Simulation summary

Zr3Au4Sn4 (I-42m) / r2SCAN meta-GGA / band gap pressure coefficient 8.7 meV/GPa / calculated band-gap deformation potential dE_g/d ln V -0.89 eV / calculated hydrostatic deformation potential of the lowest direct gap (dE/d ln V) -1.14 eV / hydrostatic bulk modulus 102 GPa
MgGaAlS4 (I-4) / r2SCAN meta-GGA / band gap pressure coefficient 117 meV/GPa / calculated band-gap deformation potential dE_g/d ln V -5.20 eV / calculated hydrostatic deformation potential of the lowest direct gap (dE/d ln V) -4.42 eV / hydrostatic bulk modulus 44.5 GPa
C16H20N4O4 (P-1, No. 2) / r2SCAN+rVV10 / band gap pressure coefficient -98.0 meV/GPa / calculated band-gap deformation potential dE_g/d ln V 1.00 eV / calculated hydrostatic deformation potential of the lowest direct gap (dE/d ln V) 0.77 eV / hydrostatic bulk modulus 10.2 GPa
Mo2Se3S (P3m1) / r2SCAN+rVV10 / band gap pressure coefficient -21.8 meV/GPa / calculated band-gap deformation potential dE_g/d ln V 0.86 eV / calculated hydrostatic deformation potential of the lowest direct gap (dE/d ln V) -1.31 eV / hydrostatic bulk modulus 39.4 GPa
BiAs3S6 (P21/m) / r2SCAN+rVV10 / band gap pressure coefficient 19.3 meV/GPa / calculated band-gap deformation potential dE_g/d ln V -0.54 eV / calculated hydrostatic deformation potential of the lowest direct gap (dE/d ln V) 0.19 eV / hydrostatic bulk modulus 27.9 GPa
C13H10NO2P (C2, No. 5) / r2SCAN+rVV10 / band gap pressure coefficient -241 meV/GPa / calculated band-gap deformation potential dE_g/d ln V 2.39 eV / calculated hydrostatic deformation potential of the lowest direct gap (dE/d ln V) 2.43 eV / hydrostatic bulk modulus 9.9 GPa
α-MnSe (Fm-3m, No. 225) / r2SCAN meta-GGA / band gap pressure coefficient -44.3 meV/GPa / calculated band-gap deformation potential dE_g/d ln V 3.20 eV / calculated hydrostatic deformation potential of the lowest direct gap (dE/d ln V) 2.51 eV / logarithmic volume derivative of the magnetic moment 0.21 / hydrostatic bulk modulus 72.4 GPa
La2NiSnO6 (P21/c, No. 14) / r2SCAN+U / band gap pressure coefficient 7.3 meV/GPa / calculated band-gap deformation potential dE_g/d ln V -1.15 eV / calculated hydrostatic deformation potential of the lowest direct gap (dE/d ln V) -1.12 eV / logarithmic volume derivative of the magnetic moment 0.01 / hydrostatic bulk modulus 158 GPa
La2ZnCrO6 (P-1) / r2SCAN+U / band gap pressure coefficient -0.8 meV/GPa / calculated band-gap deformation potential dE_g/d ln V 0.14 eV / calculated hydrostatic deformation potential of the lowest direct gap (dE/d ln V) 0.00 eV / logarithmic volume derivative of the magnetic moment 0.31 / hydrostatic bulk modulus 169 GPa
CuAuIn2S4 (Fmm2, No. 42) / r2SCAN meta-GGA / band gap pressure coefficient 52.2 meV/GPa / calculated band-gap deformation potential dE_g/d ln V -2.73 eV / calculated hydrostatic deformation potential of the lowest direct gap (dE/d ln V) -2.73 eV / hydrostatic bulk modulus 52.3 GPa
CoSeO3·H2O (P21/c, No. 14) / r2SCAN+U+rVV10 / band gap pressure coefficient -29.0 meV/GPa / calculated band-gap deformation potential dE_g/d ln V 0.79 eV / calculated hydrostatic deformation potential of the lowest direct gap (dE/d ln V) 0.95 eV / logarithmic volume derivative of the magnetic moment 0.03 / hydrostatic bulk modulus 27.4 GPa
Ba2Co(BO3)2 (C2/m) / r2SCAN+U / band gap pressure coefficient -6.4 meV/GPa / calculated band-gap deformation potential dE_g/d ln V 0.37 eV / calculated hydrostatic deformation potential of the lowest direct gap (dE/d ln V) 0.51 eV / logarithmic volume derivative of the magnetic moment 0.00 / hydrostatic bulk modulus 58.3 GPa
CdAsP (I212121, No. 24) / r2SCAN meta-GGA / band gap pressure coefficient 20.4 meV/GPa / calculated band-gap deformation potential dE_g/d ln V -0.94 eV / calculated hydrostatic deformation potential of the lowest direct gap (dE/d ln V) -1.36 eV / hydrostatic bulk modulus 45.9 GPa
C11H14BrNO3S (P-1, No. 2) / r2SCAN+rVV10 / band gap pressure coefficient -78.3 meV/GPa / calculated band-gap deformation potential dE_g/d ln V 0.86 eV / calculated hydrostatic deformation potential of the lowest direct gap (dE/d ln V) 0.61 eV / hydrostatic bulk modulus 11.0 GPa
MgZnW2N4 (P-3m1, No. 164) / r2SCAN meta-GGA / band gap pressure coefficient 11.6 meV/GPa / calculated band-gap deformation potential dE_g/d ln V -3.28 eV / hydrostatic bulk modulus 283 GPa
Ba5Ru2O9(O2) (C2/c, No. 15) / r2SCAN meta-GGA / band gap pressure coefficient -11.3 meV/GPa / calculated band-gap deformation potential dE_g/d ln V 1.00 eV / calculated hydrostatic deformation potential of the lowest direct gap (dE/d ln V) 0.79 eV / logarithmic volume derivative of the magnetic moment 0.16 / hydrostatic bulk modulus 88.8 GPa
MoCr2Si6 (C222) / r2SCAN meta-GGA / band gap pressure coefficient 0.5 meV/GPa / calculated band-gap deformation potential dE_g/d ln V -0.10 eV / calculated hydrostatic deformation potential of the lowest direct gap (dE/d ln V) -1.17 eV / hydrostatic bulk modulus 215 GPa
Fe13O15 (P-1, No. 2) / r2SCAN+U / band gap pressure coefficient -13.3 meV/GPa / calculated band-gap deformation potential dE_g/d ln V 2.04 eV / calculated hydrostatic deformation potential of the lowest direct gap (dE/d ln V) 1.80 eV / logarithmic volume derivative of the magnetic moment 0.09 / hydrostatic bulk modulus 153 GPa
Sc2GeAt2 (R-3m, No. 166) / r2SCAN+rVV10 / band gap pressure coefficient -60.1 meV/GPa / calculated band-gap deformation potential dE_g/d ln V 1.70 eV / calculated hydrostatic deformation potential of the lowest direct gap (dE/d ln V) 1.12 eV / hydrostatic bulk modulus 28.4 GPa
(ClO2)RuF6 (P2/c, No. 13) / r2SCAN+rVV10 / band gap pressure coefficient 39.3 meV/GPa / calculated band-gap deformation potential dE_g/d ln V -0.72 eV / calculated hydrostatic deformation potential of the lowest direct gap (dE/d ln V) -0.73 eV / logarithmic volume derivative of the magnetic moment 0.01 / hydrostatic bulk modulus 18.4 GPa
HP3-SiS2 / r2SCAN meta-GGA / band gap pressure coefficient -162 meV/GPa / calculated band-gap deformation potential dE_g/d ln V 4.62 eV / hydrostatic bulk modulus 28.6 GPa
Mg3Ge6P8 (P4332, No. 212) / r2SCAN meta-GGA / band gap pressure coefficient -5.5 meV/GPa / calculated band-gap deformation potential dE_g/d ln V 0.28 eV / calculated hydrostatic deformation potential of the lowest direct gap (dE/d ln V) 0.03 eV / hydrostatic bulk modulus 51.8 GPa
Zn2Ge2As3P (C2, No. 5) / r2SCAN meta-GGA / band gap pressure coefficient 91.5 meV/GPa / calculated band-gap deformation potential dE_g/d ln V -6.71 eV / calculated hydrostatic deformation potential of the lowest direct gap (dE/d ln V) -6.71 eV / hydrostatic bulk modulus 73.3 GPa
C11H14N2O2 (C2/c, No. 15) / r2SCAN+rVV10 / band gap pressure coefficient -17.0 meV/GPa / calculated band-gap deformation potential dE_g/d ln V 0.26 eV / calculated hydrostatic deformation potential of the lowest direct gap (dE/d ln V) 0.11 eV / hydrostatic bulk modulus 15.5 GPa